triclinic SnGe4CSi14 in P1, no. 1 | r²SCAN | ρ_calc: 3.393 g/cm3 | mean nearest-neighbour distance: 2.256 Å | cell length a: 6.622 Å | unit-cell parameter b: 6.627 Å | unit-cell edge length c: 10.16 Å | mean interatomic distance between carbon and its 4 nearest neighbouring atoms: 1.994 Å